{"compound": "a-InGaZnO4 (cooling rate 270 K/ps)", "system": "O atom (neighbours Ga at 1.82 Å (which has 4 O), Ga at 1.86 Å (4 O), Zn at 1.98 Å (5 O); 3.28 Å from the defect) at an O vacancy (charge 0; the missing O was bonded to 2 In and 2 Zn; nearest metals In at 1.4 Å, Zn at 2.0 Å, Zn at 2.0 Å, Zn at 3.3 Å and Ga at 3.3 Å), 1 eV broadening, energy scale calibrated to ZnO's measured peak", "method": "r2SCAN with a full core hole", "remark": "not checked against measurements; a learned potential made the glass; the structure isn't a minimum in HSE06; includes a lasting rearrangement of the glass", "height of the only peak in the O K-edge absorption cross-section [Mb]": 1.18}
{"compound": "a-In–Ga–Zn–O with cation ratio In:Ga:Zn = 1:3:6", "system": "O atom (neighbours Zn at 1.92 Å (which has 4 O), Zn at 1.94 Å (4 O), In at 2.02 Å (4 O)), defect-free, quenched sample 7, 1 eV broadening, energy scale calibrated to ZnO's measured peak", "method": "r2SCAN with a full core hole", "remark": "not checked against measurements; a learned potential made the glass", "O K-edge absorption intensity at the top of peak 1 of 3 (as a cross section) [Mb]": 0.82, "X-ray absorption cross-section σ at the 2nd of 3 O K-edge peaks [Mb]": 0.89, "σ_peak (O K-edge XAS, peak 3 of 3) [Mb]": 0.50}
{"compound": "a-In–Ga–Zn–O with cation ratio In:Ga:Zn = 2:1:2", "system": "O atom (neighbours Zn at 2.05 Å (which has 4 O), In at 2.08 Å (4 O), In at 2.10 Å (6 O), In at 2.17 Å (5 O); 2.25 Å from the defect) at an O vacancy (charge +2; the missing O was bonded to 1 In and 3 Zn; nearest metals Zn at 1.9 Å, Zn at 2.4 Å, Zn at 2.4 Å, In at 2.6 Å and Zn at 3.1 Å), 1 eV broadening, energy scale calibrated to ZnO's measured peak", "method": "r2SCAN with a full core hole", "remark": "not checked against measurements; a learned potential made the glass", "O K-edge absorption intensity at the top of peak 1 of 2 (as a cross section) [Mb]": 0.99, "X-ray absorption cross-section σ at the 2nd of 2 O K-edge peaks [Mb]": 0.68}
{"compound": "a-InGaO (In:Ga = 2:1)", "system": "O atom (neighbours In at 2.08 Å (which has 5 O), In at 2.13 Å (6 O), In at 2.27 Å (6 O), In at 2.47 Å (7 O)), defect-free, quenched sample 8, 1 eV broadening, energy scale calibrated to ZnO's measured peak", "method": "r2SCAN with half a core hole", "remark": "not checked against measurements; a learned potential made the glass", "O K-edge absorption intensity at the top of peak 1 of 5 (as a cross section) [Mb]": 1.20, "X-ray absorption cross-section σ at the 2nd of 5 O K-edge peaks [Mb]": 0.86, "σ_peak (O K-edge XAS, peak 3 of 5) [Mb]": 0.84, "cross section at the 4th of 5 maxima in the O K-edge XANES [Mb]": 0.41, "cross section at the 5th of 5 maxima in the O K-edge XANES [Mb]": 0.43}
{"compound": "amorphous Ga2O3 (a-Ga2O3)", "system": "O atom (neighbours Ga at 1.83 Å (which has 4 O), Ga at 1.89 Å (5 O), Ga at 2.14 Å (5 O); 1.59 Å from the defect) at an O vacancy (charge +2; the missing O was bonded to 3 Ga; nearest metals Ga at 1.4 Å, Ga at 2.0 Å, Ga at 2.3 Å, Ga at 2.7 Å and Ga at 3.3 Å), 1 eV broadening, energy scale calibrated to ZnO's measured peak", "method": "r2SCAN with a full core hole", "remark": "not checked against measurements; a learned potential made the glass", "O K-edge absorption intensity at the top of peak 1 of 4 (as a cross section) [Mb]": 0.92, "X-ray absorption cross-section σ at the 2nd of 4 O K-edge peaks [Mb]": 0.98, "σ_peak (O K-edge XAS, peak 3 of 4) [Mb]": 0.60, "cross section at the 4th of 4 maxima in the O K-edge XANES [Mb]": 0.45}
{"compound": "a-InZnO (In:Zn = 1:1)", "system": "O atom (neighbours Zn at 1.94 Å (which has 4 O), In at 2.13 Å (5 O), In at 2.24 Å (5 O), In at 2.24 Å (6 O)), defect-free, quenched sample 6, 1 eV broadening, energy scale calibrated to ZnO's measured peak", "method": "LAK with a full core hole on r2SCAN geometries", "remark": "not checked against measurements; a learned potential made the glass", "O K-edge absorption intensity at the top of peak 1 of 4 (as a cross section) [Mb]": 1.05, "X-ray absorption cross-section σ at the 2nd of 4 O K-edge peaks [Mb]": 0.64, "σ_peak (O K-edge XAS, peak 3 of 4) [Mb]": 0.59, "cross section at the 4th of 4 maxima in the O K-edge XANES [Mb]": 0.36}
{"compound": "amorphous Ga-Zn oxide (Ga:Zn = 2:1)", "system": "O atom (neighbours Ga at 1.84 Å (which has 4 O), Ga at 1.88 Å (3 O), Zn at 1.94 Å (4 O); 2.94 Å from the defect) at an O vacancy (charge 0; the missing O was bonded to 3 Ga; nearest metals Ga at 1.4 Å, Ga at 1.9 Å, Ga at 2.7 Å, Zn at 3.2 Å and Ga at 3.5 Å), 1 eV broadening, energy scale calibrated to ZnO's measured peak", "method": "r2SCAN with a full core hole", "remark": "not checked against measurements; a learned potential made the glass", "O K-edge absorption intensity at the top of peak 1 of 2 (as a cross section) [Mb]": 1.14, "X-ray absorption cross-section σ at the 2nd of 2 O K-edge peaks [Mb]": 0.38}
{"compound": "a-InZnO (In:Zn = 1:3)", "system": "O atom (neighbours Zn at 1.95 Å (which has 4 O), Zn at 1.97 Å (4 O), Zn at 2.08 Å (5 O), Zn at 2.12 Å (5 O)), defect-free, quenched sample 7, rearranged to a lower form, 1 eV broadening, energy scale calibrated to ZnO's measured peak", "method": "r2SCAN with half a core hole", "remark": "not checked against measurements; a learned potential made the glass", "O K-edge absorption intensity at the top of peak 1 of 2 (as a cross section) [Mb]": 1.03, "X-ray absorption cross-section σ at the 2nd of 2 O K-edge peaks [Mb]": 0.79}